formation of Ru<sub>2</sub>Si<sub>3</sub>(s) + 8 PF<sub>3</sub>(g) + 3 SiCl<sub>2</sub>(g) + 11 H<sub>2</sub>(g) from 2 RuH<sub>2</sub>(PF<sub>3</sub>)<sub>4</sub>(g) + 6 SiH<sub>3</sub>Cl(g) / rev-vdW-DF2 (remark: this method missed its lab check, putting depositions too far uphill) / reaction energy (electronic) 4.59 eV / Δ<sub>r</sub>G at 200 °C, p<sub>i</sub> = 1 bar for every gas -5.38 eV / Δ<sub>r</sub>G at 300 °C, p<sub>i</sub> = 1 bar for every gas -7.24 eV / Δ<sub>r</sub>G at 400 °C, p<sub>i</sub> = 1 bar for every gas -9.10 eV
HCl adsorbed on α-cristobalite SiO<sub>2</sub>(101) with 4.9 Si-H per nm², molecularly adsorbed at 0.61 per nm² / r2SCAN+rVV10 / adsorption-induced deformation energy of the surface 0.02 eV / distortion energy of the adsorbate, E<sub>dist</sub>,ads 0.00 eV / interaction energy (E<sub>int</sub>) of the distorted fragments, adsorbate and surface -0.28 eV / ΔE<sub>c</sub>,nl on adsorption (nonlocal dispersion term) -0.10 eV / change in zero-point energy upon adsorption 0.05 eV / highest-frequency harmonic mode of the adsorbate 2778 cm-1
surface formed by adsorbing HBr on bare AlN(10-10) at an areal density of 1.1 nm⁻², 0.93 nm² surface cell / r2SCAN+rVV10 / q_N from Bader analysis before modification, averaged over surface N that will bond to 1 added H -2.42 e / average Bader charge on surface N atoms with 1 added H, after surface modification -2.06 e / average backbond length to Al before the modification for surface N bound to 1 of the added H (intact backbonds only) 1.804 angstrom / mean bond distance from surface N carrying 1 added H to its back-bonded Al neighbors, intact bonds, after modification 1.891 angstrom
Rh(C<sub>2</sub>H<sub>4</sub>)<sub>2</sub>(acac) adsorbate on Rh(211), acac: acetylacetonate / r2SCAN+rVV10//rev-vdW-DF2 (remark: the same calculation in rev-vdW-DF2 missed its lab check on binding energies; the slab's lower magnetic state isn't used) / adsorption free energy in the harmonic approximation at 200 °C and 10 Pa -1.90 eV / adsorption free energy in the harmonic approximation at 300 °C and 10 Pa -1.58 eV / adsorption free energy in the harmonic approximation at 400 °C and 10 Pa -1.27 eV
SiMe3(NH2) adsorbed on bare Cu(111), coverage 1.14 per nm², intact / r2SCAN+rVV10 / net Bader charge of the adsorbate 0.06 e / work function shift upon adsorption -1.26 eV
reduced-density amorphous InGaZnO<sub>4</sub> (ρ = 4.75 g cm⁻³), Zn atom (bonded to 3 O; 3.38 Å from the defect) at an O vacancy holding one H (charge -1; as H on metal; the missing O was bonded to 3 In; nearest metals In at 2.0 Å, In at 2.2 Å, In at 2.3 Å, Ga at 3.2 Å and Zn at 3.6 Å) / r2SCAN (remark: not checked against measurements; a learned potential made the glass; it may ionize in a larger cell; metals trap two of the electrons, and in HSE06 such forms are almost never as stable as charge +1; without the cell's charged background, about 0.2 eV higher per unit of positive charge; with the core hole its sign may differ) / initial-state contribution to the Zn 1s binding energy shift from the average over Zn atoms in the defect-free film 0.64 eV / Zn 1s binding energy shift in the initial-state approximation, relative to the same atom without the defect 0.05 eV
Rh SIA diffusion along the Σ3(111)[1-10] STGB of CsCl-type RhAl / RPBE (remark: not checked against measurements; the defect's lowest form includes an antisite, and might come apart) / defect segregation energy, E<sub>seg</sub>, from the RhAl bulk to the boundary (negative for attraction) -5.04 eV
gas-phase dissociative electron attachment e⁻ + ZnHMe → ZnMe⁻ + H / B2GP-PLYP-D3(BJ)//ωB97X-D3(BJ) (remark: not checked against measurements) / thermochemical onset at 0 K 2.51 eV
a Si dangling bond (backed by three O) near the interface of SiO2 on Si(001) (model 3), 3.6 Å into the amorphous SiO2 from interface 2, total charge 0, reaction: Si-H + HF → Si-F + H2 / r2SCAN+rVV10 (remark: one path at one site in one model; not checked against measurements) / reaction energy ΔE<sub>r</sub> (E<sub>FS</sub> − E<sub>IS</sub>) -0.95 eV
wurtzite GaN with Sc on 29.2% of the cation sites, stress-free, one quasi-random Ga34Sc14N48 cell, single domain / r2SCAN+rVV10 (remark: not checked against measurements) / piezoelectric coefficient e<sub>33</sub> 1.58 C m⁻² / piezoelectric coefficient e<sub>31</sub> -0.53 C m⁻² / piezoelectric coefficient e<sub>15</sub> -0.27 C m⁻² / e31,f piezoelectric coefficient of a substrate-clamped film -1.29 C m⁻²
fivefold site of ScF<sub>3</sub>(100), reaction Sc(OCH3)2* + F* + Si(CH3)3(OCH3)(g) → Sc(OCH3)3* + SiF(CH3)3(g) at a top Sc atom (originally bonded to 5 F), 1.62 nm² surface cell / RPBE//r2SCAN+rVV10 (remark: not checked against measurements; a state may be metastable) / ΔE of ligand uptake 0.76 eV
gaseous AlMe3(NHMe2), name: (dimethylamine)trimethylaluminium / ωB97M-V without VV10//ωB97X-D3(BJ) / electric dipole moment 4.86 D